Calculations on the WCl5 adsorption complex on clean Ru(0001) (coverage 0.99 per nm², reacted: split into WCl3 (on Ru) and 2 × Cl (on Ru), 2 W-Cl bonds opened) with vdW-DF2 (remark: the same calculation in r2SCAN+rVV10 missed its lab check; other products may be lower) yield a reactive adsorption energy from the gas (negative if exothermic) of -3.91 eV.
With rev-vdW-DF2//r²SCAN+rVV10, we obtain for AlMe3 adsorbed on hydroxylated anatase TiO2(001), with 4.7 terminal OH per nm² (coverage 0.78 per nm², reacted: split into AlCH3 (on O) and C2H6 (unbound), 2 Al-C bonds opened and 1 C-C bond formed) (remark: not checked against measurements; electrons probably enter the slab's conduction band, so it's sensitive to the cell and method; the real surface's reconstruction is left out; counts from the monomer, though the vapour can be largely dimers; other products may be lower) a reactive adsorption energy from the gas (negative if exothermic) of -2.32 eV.
Calculations on AlMe2(OiPr) adsorbed on Si(100)-(2×1), with one F on each dimer atom (coverage 0.85 per nm², reacted: AlC5H13OF (with F from the surface, on Si)) with r²SCAN+rVV10 (remark: not checked against measurements; counts from the monomer, though the vapour can be largely dimers; other products may be lower) yield a reactive adsorption energy from the gas (negative if exothermic) of -2.03 eV.
Calculations on atomic H adsorbed on α-cristobalite SiO2(101) with 4.9 Si-H per nm² (coverage 0.61 per nm², reacted: H2 (with H from the surface, unbound)) with rev-vdW-DF2//r²SCAN+rVV10 (remark: not checked against measurements; other products may be lower) yield a reactive adsorption energy from the gas (negative if exothermic) of -0.59 eV.
Calculations on acetic acid adsorbed on bare monoclinic HfO2(001) (coverage 0.95 per nm², reacted: split into C2H3O (on Hf and O) and OH (on Hf), 1 C-O bond opened) with rev-vdW-DF2//r²SCAN+rVV10 (remark: the surface is metastable, as it has a lower form; other products may be lower) yield a reactive adsorption energy from the gas (negative if exothermic) of -3.16 eV.
Calculations on ZnEt2 adsorbed on Ge(100)-(2×1), with one H on each dimer atom (coverage 0.78 per nm², reacted: split into ZnC2H5 (on Ge) and C2H5 (on Ge), 1 Zn-C bond opened) with RPBE-D3//r²SCAN+rVV10 (remark: not checked against measurements; other products may be lower) yield a reactive adsorption energy from the gas (negative if exothermic) of -0.74 eV.
Calculations on HBr(ads) on bare α-phase Al2O3(0001) (coverage 0.73 per nm², reacted: split into Br (on Al) and H (on O), 1 Br-H bond opened) with HSE06-D3//r²SCAN+rVV10 (remark: not checked against measurements) yield a reactive adsorption energy from the gas (negative if exothermic) of -2.31 eV.
Calculations on C2H2 adsorbed on the hydrogen-terminated Si0.5Ge0.5(100) surface with a (2×1) dimer reconstruction and a single H on each dimer atom (coverage 0.82 per nm², reacted: 1 of its C on 1 Ge, 1 of its C on 1 Si, inserted into a surface bond, and in the surface 1 Ge-Si bond opened) with ωB97M-V//r²SCAN+rVV10 (remark: not checked against measurements; one random arrangement of the alloy; other products may be lower) yield a reactive adsorption energy from the gas (negative if exothermic) of -1.84 eV.
Calculations on SiH3(NiPr2) adsorbed on the hydroxylated (110) surface of rutile SnO2 carrying 4.7 terminal and 4.7 bridging OH per nm² (coverage 0.78 per nm², reacted: split into SiC6H16N (on O) and H (on O), 1 Si-H bond opened) with r²SCAN+rVV10 (remark: not checked against measurements; electrons probably enter the slab's conduction band, so it's sensitive to the cell and method; depends on the slab's thickness; other products may be lower) yield a reactive adsorption energy from the gas (negative if exothermic) of -1.03 eV.
Calculations on HCl adsorbed on the clean β-Ga2O3(010) surface (coverage 0.73 per nm², reacted: split into Cl (on Ga) and H (on O), 1 Cl-H bond opened) with RPBE-D3//r²SCAN+rVV10 (remark: not checked against measurements; the surface is metastable, as it has a lower form; other products may be lower) yield a reactive adsorption energy from the gas (negative if exothermic) of -2.75 eV.
With ωB97M-V//r²SCAN+rVV10, we obtain for SiF4 on NH2/NH-covered amorphous Si3N4 (4.3 and 4.3 per nm², respectively) (coverage 0.86 per nm², reacted: split into SiF3 (on N) and F (on Si), 1 Si-F bond opened) (remark: not checked against measurements; one small patch, and a learned potential made the glass; the surface is metastable, as it has a lower form; other products may be lower) a reactive adsorption energy from the gas (negative if exothermic) of -1.25 eV.
With r²SCAN+rVV10, we obtain for B2H6 adsorbed on bare W(110) (coverage 0.88 per nm², reacted: split into BH3 (on W), BH2 (on W) and H (on W), 3 B-H bonds opened) (remark: this method missed its lab check; other products may be lower) a reactive adsorption energy from the gas (negative if exothermic) of -4.10 eV.
Calculations on AlMe2Cl on clean AlN(10-10) (coverage 1.08 per nm², reacted: split into AlCH3Cl (on Al and N) and CH3 (on Al), 1 Al-C bond opened) with ωB97M-V//r²SCAN+rVV10 (remark: not checked against measurements; counts from the monomer, though the vapour can be largely dimers; other products may be lower) yield a reactive adsorption energy from the gas (negative if exothermic) of -3.88 eV.
With rev-vdW-DF2, we obtain for acetic acid adsorbed on Ir(111), with a quarter layer of O in fcc hollows (2×2) (coverage 0.98 per nm², reacted: split into C2H3O (on Ir and O) and OH (on Ir), 1 C-O bond opened) (remark: not checked against measurements; other products may be lower) a reactive adsorption energy from the gas (negative if exothermic) of -1.22 eV.
Calculations on BuPO3H2 adsorbed on bare RuO2(110) (coverage 0.85 per nm², reacted: split into C4H10PO3 (on Ru) and H (on O), 1 O-H bond opened) with vdW-DF2 (remark: the same calculation in r2SCAN+rVV10 missed its lab check; other products may be lower) yield a reactive adsorption energy from the gas (negative if exothermic) of -3.15 eV.
With rev-vdW-DF2, we obtain for SiH3(NMe2) adsorbed on Mo(110), with half a layer of O in threefold hollows (2×1) (coverage 0.89 per nm², reacted: split into SiC2H8N (on Mo and O) and H (on Mo), 1 Si-H bond opened) (remark: not checked against measurements; other products may be lower) a reactive adsorption energy from the gas (negative if exothermic) of -1.75 eV.